Calculated properties

cubic intermetallic NbSn (space group Pm-3m, cubic) / RPA@r2SCAN / total-energy difference E − E_I4/mmm 110.0 meV/atom